[HSE06 on r²SCAN geometries] AlN (space group P63mc), O on N's site at the prismatic stacking fault on (11-20), with a shift of 1/2[1-101], charge +1 (remark: not checked against measurements): segregation energy (on the site nearest the fault plane, negative if bound) = -0.270 eV
[LAK + Boltzmann transport with a constant mean free path] D03 Cu3Al, r2SCAN lattice parameters and atomic positions (remark: the same calculation in r2SCAN missed its lab check; the lattice has imaginary phonons at 295 K in one or more functionals): ordinary weak-field Hall coefficient at 295 K (negative if electron-like) = 0.508 ×10⁻¹⁰ m³/C
[r²SCAN with a full core hole] amorphous In-Ga-O with In:Ga = 1:1, O atom (neighbours Ga at 1.86 Å (which has 4 O), Ga at 1.90 Å (4 O), Ga at 1.92 Å (4 O); 2.61 Å from the defect) at an O vacancy (charge 0; the missing O was bonded to 2 In and 1 Ga; nearest metals In at 1.6 Å, In at 1.8 Å, Ga at 2.2 Å, Ga at 3.6 Å and Ga at 3.7 Å), 1 eV broadening, energies calibrated against the measured ZnO peak (remark: not checked against measurements; a learned potential made the glass): peak cross-section of the O K-edge absorption (1st of 2 peaks) = 1.50 Mb, peak cross-section of the O K-edge absorption (2nd of 2 peaks) = 0.39 Mb
[r²SCAN ΔSCF] a-InGaZnO4 at a low density of 5.24 g/cm³, In atom (neighbours O at 2.03, 2.08, 2.09, 2.17 and 2.36 Å; nearest metal Zn at 3.03 Å; 2.63 Å from the defect) at interstitial H (charge +1; as a hydroxyl; nearest metals Ga at 2.3 Å, Zn at 2.5 Å, In at 2.6 Å, Ga at 2.8 Å and Zn at 3.4 Å) (remark: not checked against measurements; a learned potential made the glass; includes a lasting rearrangement of the glass; without the cell's charged background, about 0.2 eV higher per unit of positive charge): core-level In 3d binding-energy shift (relative to its element's mean in the defect-free film) = 0.12 eV
[PBEsol ΔSCF on r²SCAN+rVV10 geometries] hydroxylated m-ZrO2(-111) at a bridging OH coverage of 4.5 nm⁻², C atom (in C6H18HfN3; bonded to 3 H and N; one of 6 alike) of the adsorbed product of the step O-H* + Hf(NMe2)4 → O-Hf(NMe2)3* + HNMe2, adsorbate coverage of 0.75 per nm² (remark: its lab check passed, but had no case like this; the product may have lower forms): core-level C 1s binding energy (from the vacuum level of the adsorbate-free surface, calibrated to one measured line) = 290.03 eV
[transition-state theory on HSE06-D3(BJ)//r²SCAN+rVV10] amorphous TiO2 with 4.1 OH per nm², reaction O-H* + Mo(NMe2)4 → O-Mo(NMe2)3* + HNMe2 (Mo(NMe2)4 = tetrakis(dimethylamido)molybdenum), 1.46 nm² cell, gas at 10 Pa (remark: r2SCAN+rVV10 missed its lab check on sticking probabilities; a lower path may exist; an electron probably moves on adsorption; one patch of a glass that a learned potential made): log10 of the net rate per site in s⁻¹, ignoring competing reactions (150 °C) = 1.8, log10 of the net rate per site in s⁻¹, ignoring competing reactions (250 °C) = 3.6, log10 of the net rate per site in s⁻¹, ignoring competing reactions (350 °C) = 4.1, log10 of the net rate per site in s⁻¹, ignoring competing reactions (450 °C) = 3.9
[transition-state theory on rev-vdW-DF2//r²SCAN+rVV10] bare Ru(0001), reaction Ru(tmm)(CO)3 → C7H5O3Ru* + H* (by C-H scission; Ru(tmm)(CO)3 = tricarbonyl(trimethylenemethane)ruthenium) at a full inhibitor layer of acetylacetone (enol) (bound by Hacac → C5H7O2* + ½ H2; 2.5 per nm²), 1.57 nm² cell, gas at 10 Pa (remark: not checked against measurements; with estimated vibrations): log10 of the rate constant of the reaction from the adsorbed state in s⁻¹ (250 °C) = -4.4
[HSE06 hybrid DFT] H at an interstitial site in amorphous In-Zn oxide (In:Zn = 1:1 at. ratio), 162-atom model no. 6 (remark: a learned potential made the glass; not checked against measurements; the RPA puts such levels lower in energy): transition level below conduction band (+1/-1, between each charge's most stable site, counting only the hydride at -1) = -0.88 eV
[PBEsol on r²SCAN geometries] InSb (space group F-43m), 1/2[1-10](111) slip, shuffle set, 3% compressive strain normal to the slip plane, including work against the constant normal stress (remark: not checked against measurements): unstable stacking fault energy (relaxed only along the normal) = 595 mJ/m²
[binary-encounter-Bethe (BEB) theory on Hartree-Fock orbitals with an ωB97M-V threshold] gaseous Mn(allyl)2, name: bis(allyl)manganese (remark: not checked against measurements; Hartree-Fock's electronic state may differ from DFT's; a ground state's spin is unsure): peak total electron-impact ionization cross section = 18.0 Å², electron energy at the peak of the ionization cross section = 76 eV
[transition-state theory on optB88-vdW//r²SCAN+rVV10] bare TiN(100), reaction Ta(NMe2)5 → Ta(NMe2)4* + NMe2* (Ta(NMe2)5 = pentakis(dimethylamido)tantalum), 1.16 nm² cell, gas at 10 Pa (remark: r2SCAN+rVV10 missed its lab check on sticking probabilities; crowded by its periodic images; the product can fall back, so it assumes a further step that takes 1 s): log10 of the net rate per site in s⁻¹, ignoring competing reactions (150 °C) = -0.3, log10 of the net rate per site in s⁻¹, ignoring competing reactions (250 °C) = -3.3, log10 of the net rate per site in s⁻¹, ignoring competing reactions (350 °C) = -5.7, log10 of the net rate per site in s⁻¹, ignoring competing reactions (450 °C) = -7.4
[ωB97M-V without VV10//ωB97X-D3(BJ)] gaseous AlF3(NCMe), name: (acetonitrile)trifluoroaluminium (remark: not checked against measurements): mean static electronic polarizability = 7.46 Å³
[LAK on r²SCAN geometries] amorphous In-Ga-O with In:Ga = 3:1, O atom (bonded to 4 In; 3.27 Å from the defect) at interstitial H (charge +1; as a hydroxyl; nearest metals Ga at 2.3 Å, In at 2.6 Å, In at 2.8 Å, In at 3.0 Å and In at 3.0 Å) (remark: such values missed their lab check; a learned potential made the glass): quadrupole coupling C_Q of ¹⁷O = 0.67 MHz
[rev-vdW-DF2] HMe-amd adsorbed on Si-terminated CoSi2(111), HMe-amd: N,N'-dimethylacetamidine (remark: this method missed its lab check): adsorption energy (negative if bound) = -1.53 eV, formation energy (against CH4(g), NH3(g) and H2(g)) = 3.01 eV
[ωB97M-V//r²SCAN+rVV10] amorphous HfO2 with 6.7 OH per nm², reaction SiMe2(tBu)(NMe2) → SiMe2(tBu)* + NMe2* (with further changes of bonds; SiMe2(tBu)(NMe2) = (tert-butyl)(dimethylamino)dimethylsilane), 1.19 nm² cell (remark: not checked against measurements; one patch of a glass that a learned potential made; other bonds change too): reaction energy (from the separated reactants to the adsorbed products) = -2.42 eV
[optB88-vdW//rev-vdW-DF2] CH2CHCH2(a) → CH2CCH2(a) + H(a) on the Cu(111) facet (remark: the same calculation in rev-vdW-DF2 missed its lab check): activation barrier from the adsorbed reactant = 1.68 eV